DFT results

| Crystal | Symmetry | System | Method | Remark | Result |
|---|---|---|---|---|---|
| amorphous InGaZnO_x (In/Ga/Zn molar ratio 1/1/4) | - | O atom (bonded to 4 Zn; 2.82 Å from the defect) at an O vacancy with one H 2.9 Å away (charge -1; as H on metal; the missing O was bonded to 4 Zn; the metals nearest to the vacant site are Zn at 1.1 Å, Zn at 1.6 Å, Zn at 2.2 Å, Zn at 3.2 Å and Zn at 3.3 Å) | HSE06 on r2SCAN geometries | such values missed their lab check; a learned potential made the glass; metals trap two of the electrons, and in HSE06 such forms are almost never as stable as charge +1; includes a lasting rearrangement of the glass; the sign means little, as η is near 1 | ¹⁷O NMR quadrupolar coupling parameter C_Q 0.89 MHz |
| CHCCHCCH* + O* → CHCCHCC* + OH* step on the (100) surface of Ir | - | - | rev-vdW-DF2 | not checked against measurements | reaction energy at infinite separation of the adsorbed species 0.25 eV |
| 4H-SiC | - | Be-for-Si substitution, 4H polytype, charge -2, C3v symmetry, local vibrational mode: the highest of 3, mostly of atoms other than the defect's Be, in a phonon gap | HSE06 at r2SCAN's lattice | its lab check passed, but had no case like this | ω_harm 702 cm^-1 |
| hexagonal Al3Ir | P63/mmc | unsupported nanowire of diameter 0.82 nm with its axis along [0001], made, 27 atoms per repeat, as Al20Ir7, 300 K, current along the wire | PBEsol + non-self-consistent spin-orbit coupling on rescaled r2SCAN geometries | not checked against measurements; partly reconstructed from the ideal cut | ballistic Landauer conductance 1.96 G₀; specific ballistic conductance G_b/A 0.286 ×10¹⁵ S/m²; per-area ballistic conductance ratio (G/A)/(G/A)_bulk 0.754; conductivity ratio σ/σ_bulk assuming equal, constant relaxation times 0.578 |